formula  space group  system  method  remark  result
HfZrO4 (HZO)  Pc  Cu_Hf, polar orthorhombic phase, Hf and Zr in alternate (001) planes, charge -2, spin 1/2, about C1 symmetry, nucleus: Cu with 5 O at 1.99 to 2.21 Å, part of the defect and with the most spin  r²SCAN on HSE06 geometries  not checked against measurements  copper-63 quadrupolar coupling constant 107 MHz
gas-phase Ge(OAc)2 fragmentation yielding Ge(OAc) and OAc  -  -  B2GP-PLYP-D3(BJ)//ωB97X-D3(BJ)  not checked against measurements  ΔE_diss(0 K) 4.16 eV
loss of neutral OAc on electron ionization of gas-phase Co(OAc) to leave Co⁺ and 2 free electrons  -  -  r²SCAN-D4//ωB97X-D3(BJ)  not checked against measurements  thermochemical threshold Eth(0 K) 11.51 eV
model SiOCH: methylated a-SiO2, 2.8 Si-CH3 nm⁻², 1.4 OH nm⁻²  -  bis(ethylcyclopentadienyl)ruthenium adsorbed on a full inhibitor layer of hexamethyldisilazane (bound by SiMe3(NHSiMe3) + H* → SiC3H9* + SiC3H11N; 0.7 per nm²), cell footprint 1.45 nm²  rev-vdW-DF2//r²SCAN+rVV10  not checked against measurements; one patch of a glass that a learned potential made; the slab may have a lower form  energy of molecular adsorption, with negative values meaning bound -0.65 eV
polar orthorhombic (Pca21) Hf0.5Zr0.5O2 with Y on 6.25% of the cation sites and compensating vacancies on 1.56% of the O sites  -  (111) layer, +1% biaxial strain, one quasi-random Hf15Zr15Y2O63 structure, lowest polarization-inversion path found with no constraint on the path, 32 formula units  HSE06 on r²SCAN+rVV10 geometries  -  computed band-gap energy (at the transition state) 5.33 eV
neutral Be atom interacting with a neutral Ni atom in vacuum  -  energetically most favorable electronic state identified  scalar-relativistic r²SCAN  -  highest occupied one-electron energy level at an internuclear separation of 1.4 Å -4.09 eV; highest occupied one-electron energy level at an internuclear separation of 1.5 Å -3.85 eV; highest occupied one-electron energy level at an internuclear separation of 1.6 Å -3.66 eV
diffusion of the Mo self-interstitial in bulk C11b MoSi2  -  -  r²SCAN  not checked against measurements  Em 1.38 eV
gas-phase electron-impact dissociative ionization e + NbO(NH2)3 → Nb(NH2)3⁺ + O + 2e  -  -  B2GP-PLYP-D3(BJ)//ωB97X-D3(BJ)  not checked against measurements; a structure keeps a stray imaginary mode  thermochemical threshold Eth(0 K) 13.82 eV
gas-phase reaction Si(CH3)2(N(CH3)2)2 + Si(O)(OSiH3)3 → Si(CH2)(CH3)(N(CH3)2)2 + Si(OH)(OSiH3)3  -  second reactant: a molecular model of a non-bridging oxygen, which is an Si-O radical; surface modeled: silica  PBE0-D3(BJ)//ωB97X-D3(BJ)  not checked against measurements  ΔH_rxn at 298 K -85.4 kJ/mol
low-density amorphous structure of InGaZnO4 at 5.53 grams per cubic centimetre  -  Zn atom (bonded to 4 O at 1.94 to 1.99 Å), quenched structure 8, no defects  r²SCAN with semicore states  such values missed their lab check; a learned potential made the glass  ⁶⁷Zn NQCC (C_Q) 11.4 MHz
gas-phase reaction Ga(iPrCp) → Ga + iPrCp  -  -  r²SCAN-D4//PBE0-D3(BJ)  not checked against measurements  bond dissociation energy at 298 K (as an enthalpy) 336.2 kJ/mol
O-terminated TiN(111) (1 ML of O on the sites of the next N layer, with H on one third of the O atoms)  -  Al atom (in C5H14AlO; bonded to O and 2 C, and to O of the surface) of reacted AlMe2(OiPr) (turned into C5H14AlO (with H from the slab, on O)), at a coverage of 1.08/nm²  r²SCAN ΔSCF on r²SCAN+rVV10 geometries  its lab check passed, but had no case like this; an idealized termination; its calibration, in a metal, may not carry over; other products may be lower; the hole is probably overscreened in this small cell  binding energy Eb of the aluminum 2p3/2 level with respect to the Fermi energy after calibration to one experimental line 74.09 eV
amorphous Ga2O3  -  Ga atom (with a share of the trapped electrons; neighbours O at 1.91, 1.95 and 2.01 Å; nearest metal Ga at 2.45 Å; 1.63 Å from the defect) at an O vacancy holding one H (charge -1; as H on metal; the missing O was bonded to 3 Ga; nearest metals Ga at 1.1 Å, Ga at 1.6 Å, Ga at 2.5 Å, Ga at 3.1 Å and Ga at 3.4 Å)  r²SCAN  a learned potential made the glass; metals trap two of the electrons, and in HSE06 such forms are almost never as stable as charge +1  excess s-electron population in the atomic sphere over that of the same atom in the absence of the defect 0.13
amorphous TiO2 surface bearing 4.1 OH groups per nm²  -  reaction O-H* + Ru(tmm)(CO)3 → O-Ru(CO)3(tmm·H)* (Ru(tmm)(CO)3 = tricarbonyl(trimethylenemethane)ruthenium) at a full inhibitor layer of acetylacetone (enol) (bound by Hacac + OH* → C5H7O2* + H2O; 2.0 per nm²), cell footprint 1.46 nm²  rev-vdW-DF2//r²SCAN+rVV10  not checked against measurements; one patch of a glass that a learned potential made  reaction energy with the products still adsorbed, referenced to the separated reactants -0.07 eV
C2H4NO2 monoanion in an aqueous medium  -  singlet, protonated at amide N; ligand, in any protonation state: acetohydroxamate  ωB97M-V/SMD//B3LYP-D4 with 12 explicit outer waters  -  average net IAO charge on all outer waters combined -0.46 e
gaseous Mo(NtBu)H  -  name: (tert-butylimido)hydridomolybdenum  ωB97M-V//ωB97X-D3(BJ)  not checked against measurements; a ground state's spin is unsure  adiabatic electron affinity EA_ad 0.91 eV; anion vertical electron detachment energy (VEDE) 0.94 eV